First-principles data

Ba3Co3Fe2O12 (space group #230) by r²SCAN+U => bulk modulus B 120 GPa